Calculated properties

1. I41/a CaMoO4(001) on Pbca HfO2(010): r2SCAN+rVV10 with HSE06 band edges valence band offset of CaMoO4 with respect to HfO2 -0.626 eV, conduction band offset of CaMoO4 with respect to HfO2 -1.82 eV
2. Fm-3m Au(111) on a P-3m1 Tm2O2S(0001) substrate: r2SCAN+rVV10 with HSE06 band edges (remark: this method failed a lab check: a barrier's change between two metals on one substrate; 4f levels left out) electron Schottky barrier 2.83 eV, hole Schottky barrier 1.31 eV
3. C2/m AlNbO4(001) on top of Pm-3m SrTiO3(100): r2SCAN+rVV10 with HSE06 band edges valence band offset of AlNbO4 with respect to SrTiO3 -0.433 eV, conduction band offset of AlNbO4 with respect to SrTiO3 1.35 eV
4. P-31m Ta2N(10-10) covered by P4/mmm TiAl(001): r2SCAN+rVV10 separation work 4.75 J m-2, minimum distance across the interface d_min 2.05 Å, Φ(TiAl) − Φ(Ta2N) 0.369 eV
5. Zn2SrO3 (No. 36): r²SCAN heat of formation -2.1 eV per atom
6. Fd-3m SrPd2(110) on Fm-3m Pd(110), fit 3: r2SCAN+rVV10 separation work 3.51 J m-2, minimum distance across the interface d_min 2.69 Å, Φ(SrPd2) − Φ(Pd) -1.03 eV
7. AlLa3O6 (No. 36), partner: Ag(001), face: (1 0 0): r²SCAN work of adhesion Wad on Ag(001) (r2SCAN) 0.23 J m-2, adhesion-to-cohesion ratio for contact with silver (001) at the r²SCAN level 0.11, interface energy γ_int with the (001) face of silver from r²SCAN 2.30 J m-2
8. Fm-3m PbS(100) covered by P6/mmm TaB2(10-11): r2SCAN+rVV10 (remark: this method failed a lab check: work of separation) separation work 1.01 J m-2
9. P-3m1 BaMg2P2(0001) covered by Pm-3m Cu3Au(110): r2SCAN+rVV10 (remark: this method failed a lab check: work of separation) separation work 2.04 J m-2
10. F-43m InP(111)B covered by P63/mmc Ti3SiC2(0001): r2SCAN+rVV10 (remark: this method failed a lab check: work of separation) separation work 3.78 J m-2
11. I41/amd Mg2NF(101) covered by Pmmn RuB2(110): r2SCAN+rVV10 minimum distance across the interface d_min 1.46 Å, interface dipole Δ 2.38 eV
12. Immm LiC(011) covered by I4/mmm Ba4As2O(001): r2SCAN+rVV10 separation work 0.549 J m-2, minimum distance across the interface d_min 2.50 Å, interface dipole Δ 0.0662 eV